First-principles data

Compound, Space group, System, Theory, Remark, Total spin magnetic moment of the cell [Bohr magnetons], max. atomic spin moment m_s [Bohr magnetons]
K2CdSn, Cmcm, "Al_Cd defect, 1 out of 8", r²SCAN, doubtful, 0.011, 0.008